{"compound": "Mg4IrPdIn2", "space_group": "P-6m2", "system": "(11-20) surface, 4.6 Å film", "method": "r2SCAN", "mean nearest-neighbour (NN) spacing [Å]": 2.701, "distance between the top and bottom atomic planes of the slab [Å]": 3.224, "closest atom–atom distance [Å]": 2.651}
{"compound": "Ag₂GeS₃(010) surface", "space_group": "Cc, No. 9", "system": "12.1 Å thin film", "method": "r2SCAN", "mean nearest-neighbour (NN) spacing [Å]": 2.294, "distance between the top and bottom atomic planes of the slab [Å]": 11.12, "closest atom–atom distance [Å]": 2.150}
{"compound": "GaTi₂N", "system": "slab cut parallel to the (11-20) plane, roughly 9 angstroms thick, using the ordered phase's crystallographic axes, outermost titanium atoms replaced by hafnium", "method": "PBEsol", "mean nearest-neighbour (NN) spacing [Å]": 2.202, "vertical distance between the top and bottom atoms [Å]": 7.651, "distance from a substituent to the closest unsubstituted atom of the slab [Å]": 2.014}
{"compound": "RuRhAl2", "space_group": "Fm-3m", "system": "(110) surface, 4.2 Å film", "method": "r2SCAN", "mean nearest-neighbour (NN) spacing [Å]": 2.527, "distance between the top and bottom atomic planes of the slab [Å]": 2.093, "closest atom–atom distance [Å]": 2.525}
{"compound": "Fe8Co", "space_group": "I4/mmm", "system": "(110) surface, 11.9 Å film", "method": "r2SCAN", "mean nearest-neighbour (NN) spacing [Å]": 2.450, "distance between the top and bottom atomic planes of the slab [Å]": 10.10, "closest atom–atom distance [Å]": 2.416}
{"compound": "Y2ZnGa3", "space_group": "P3m1", "system": "(11-20) surface, 8.7 Å film", "method": "r2SCAN", "mean nearest-neighbour (NN) spacing [Å]": 2.701, "distance between the top and bottom atomic planes of the slab [Å]": 6.982, "closest atom–atom distance [Å]": 2.538}
{"compound": "IrBa₂O₃(010) surface", "space_group": "Immm, No. 71", "system": "8.0 Å thin film", "method": "r2SCAN", "mean nearest-neighbour (NN) spacing [Å]": 2.176, "distance between the top and bottom atomic planes of the slab [Å]": 6.149, "closest atom–atom distance [Å]": 1.943}
{"compound": "TiCo2Al", "space_group": "Imm2", "system": "(100) surface, 6.2 Å film", "method": "PBEsol", "mean nearest-neighbour (NN) spacing [Å]": 2.376, "distance between the top and bottom atomic planes of the slab [Å]": 4.898, "closest atom–atom distance [Å]": 2.344}
{"compound": "Ru₂MoNb₃", "system": "slab cut parallel to the (010) plane, ≈13-Å-thick layer, film plane {110} in the underlying cubic frame, outermost Ru exchanged for Ir", "method": "PBEsol", "mean nearest-neighbour (NN) spacing [Å]": 2.696, "vertical distance between the top and bottom atoms [Å]": 11.30, "distance from a substituent to the closest unsubstituted atom of the slab [Å]": 2.631}
{"compound": "perovskite SrIrO3", "space_group": "Pnma", "system": "(100) surface, 5.6 Å film", "method": "r2SCAN", "mean nearest-neighbour (NN) spacing [Å]": 2.050, "distance between the top and bottom atomic planes of the slab [Å]": 5.093, "closest atom–atom distance [Å]": 1.859}
{"compound": "BeHgS2", "space_group": "R3m", "system": "(11-20) surface, 7.5 Å film", "method": "HSE06", "mean nearest-neighbour (NN) spacing [Å]": 2.162, "distance between the top and bottom atomic planes of the slab [Å]": 6.486, "closest atom–atom distance [Å]": 2.031}
{"compound": "Al₅Ni₂Zr(100) surface", "space_group": "I4/mmm, No. 139", "system": "10.0 Å thin film", "method": "r2SCAN", "mean nearest-neighbour (NN) spacing [Å]": 2.483, "distance between the top and bottom atomic planes of the slab [Å]": 8.129, "closest atom–atom distance [Å]": 2.310}
{"compound": "GaCuPt₂Sr(100) surface", "space_group": "I-4m2, No. 119", "system": "6.3 Å thin film", "method": "r2SCAN", "mean nearest-neighbour (NN) spacing [Å]": 2.612, "distance between the top and bottom atomic planes of the slab [Å]": 4.407, "closest atom–atom distance [Å]": 2.451}
{"compound": "Hf₂ScCaN₄(110) surface", "space_group": "Imma, No. 74", "system": "4.6 Å thin film", "method": "r2SCAN", "mean nearest-neighbour (NN) spacing [Å]": 2.122, "distance between the top and bottom atomic planes of the slab [Å]": 2.881, "closest atom–atom distance [Å]": 2.038}
{"compound": "Ca₂RaAs₂(11-20) surface", "space_group": "P-3m1, No. 164", "system": "9.7 Å thin film", "method": "HSE06", "mean nearest-neighbour (NN) spacing [Å]": 2.990, "distance between the top and bottom atomic planes of the slab [Å]": 7.211, "closest atom–atom distance [Å]": 2.871}
{"compound": "Rh₃BSn(100) surface", "space_group": "I4/mcm, No. 140", "system": "11.4 Å thin film", "method": "r2SCAN", "mean nearest-neighbour (NN) spacing [Å]": 2.155, "distance between the top and bottom atomic planes of the slab [Å]": 10.48, "closest atom–atom distance [Å]": 1.916}
{"compound": "Ga₅AgCa₆(010) surface", "space_group": "Cmmm, No. 65", "system": "23.0 Å thin film", "method": "PBEsol", "mean nearest-neighbour (NN) spacing [Å]": 3.085, "distance between the top and bottom atomic planes of the slab [Å]": 20.86, "closest atom–atom distance [Å]": 3.053}
{"compound": "BiInO₂(11-20) surface", "space_group": "R-3m, No. 166", "system": "8.4 Å thin film", "method": "r2SCAN", "mean nearest-neighbour (NN) spacing [Å]": 2.183, "distance between the top and bottom atomic planes of the slab [Å]": 6.696, "closest atom–atom distance [Å]": 2.037}
{"compound": "TiCrAs", "space_group": "P-62m", "system": "(10-10) surface, 17.0 Å film", "method": "PBEsol", "mean nearest-neighbour (NN) spacing [Å]": 2.453, "distance between the top and bottom atomic planes of the slab [Å]": 15.47, "closest atom–atom distance [Å]": 2.332}
{"compound": "LiFrPo(100) surface", "space_group": "P4/nmm, No. 129", "system": "10.3 Å thin film", "method": "HSE06", "mean nearest-neighbour (NN) spacing [Å]": 3.144, "distance between the top and bottom atomic planes of the slab [Å]": 8.267, "closest atom–atom distance [Å]": 2.840}
{"compound": "CoVGe(010) surface", "space_group": "Pnma, No. 62", "system": "5.5 Å thin film", "method": "r2SCAN", "remark": "doubtful", "mean nearest-neighbour (NN) spacing [Å]": 2.393, "distance between the top and bottom atomic planes of the slab [Å]": 4.199, "closest atom–atom distance [Å]": 2.306}
{"compound": "GaB₂P₂Sb(11-20) surface", "space_group": "P3m1, No. 156", "system": "7.2 Å thin film", "method": "r2SCAN", "mean nearest-neighbour (NN) spacing [Å]": 2.045, "distance between the top and bottom atomic planes of the slab [Å]": 6.271, "closest atom–atom distance [Å]": 1.897}
{"compound": "hexagonal K3Bi", "space_group": "P63/mmc", "system": "(0001) surface, 10.9 Å film", "method": "HSE06", "mean nearest-neighbour (NN) spacing [Å]": 3.625, "distance between the top and bottom atomic planes of the slab [Å]": 9.062, "closest atom–atom distance [Å]": 3.575}
{"compound": "Pd₃Pt(100) surface", "space_group": "I4/mmm, No. 139", "system": "7.8 Å thin film", "method": "r2SCAN", "mean nearest-neighbour (NN) spacing [Å]": 2.698, "distance between the top and bottom atomic planes of the slab [Å]": 5.898, "closest atom–atom distance [Å]": 2.672}
{"compound": "double perovskite IrLa₂MgO₆(010) surface", "system": "5.6 Å thin film", "method": "r2SCAN", "mean nearest-neighbour (NN) spacing [Å]": 2.044, "distance between the top and bottom atomic planes of the slab [Å]": 4.766, "closest atom–atom distance [Å]": 1.961}
{"compound": "orthorhombic TlO4Cl", "space_group": "Pnma", "system": "(010) surface, 8.6 Å film", "method": "HSE06", "mean nearest-neighbour (NN) spacing [Å]": 1.681, "distance between the top and bottom atomic planes of the slab [Å]": 8.173, "closest atom–atom distance [Å]": 1.422}
{"compound": "Au₅Ba(10-10) surface", "space_group": "P6/mmm, No. 191", "system": "4.0 Å thin film", "method": "r2SCAN", "mean nearest-neighbour (NN) spacing [Å]": 2.856, "distance between the top and bottom atomic planes of the slab [Å]": 2.644, "closest atom–atom distance [Å]": 2.644}
{"compound": "CuPtLa₂Ge₄(010) surface", "space_group": "Amm2, No. 38", "system": "6.5 Å thin film", "method": "r2SCAN", "mean nearest-neighbour (NN) spacing [Å]": 2.604, "distance between the top and bottom atomic planes of the slab [Å]": 4.821, "closest atom–atom distance [Å]": 2.395}
{"compound": "NiNbZrSi₂(100) surface", "space_group": "C2/m, No. 12", "system": "8.7 Å thin film", "method": "r2SCAN", "mean nearest-neighbour (NN) spacing [Å]": 2.445, "distance between the top and bottom atomic planes of the slab [Å]": 7.825, "closest atom–atom distance [Å]": 2.250}
{"compound": "Zn₄Pd₅Zr(110) surface", "space_group": "P4/mmm, No. 123", "system": "8.5 Å thin film", "method": "r2SCAN", "mean nearest-neighbour (NN) spacing [Å]": 2.621, "distance between the top and bottom atomic planes of the slab [Å]": 6.670, "closest atom–atom distance [Å]": 2.561}
{"compound": "RhZrMg₂(100) surface", "space_group": "I4/mmm, No. 139", "system": "6.4 Å thin film", "method": "r2SCAN", "mean nearest-neighbour (NN) spacing [Å]": 2.764, "distance between the top and bottom atomic planes of the slab [Å]": 4.869, "closest atom–atom distance [Å]": 2.610}
{"compound": "rock-salt SrPo(001) surface", "system": "10.1 Å thin film", "method": "HSE06", "mean nearest-neighbour (NN) spacing [Å]": 3.373, "distance between the top and bottom atomic planes of the slab [Å]": 6.975, "closest atom–atom distance [Å]": 3.321}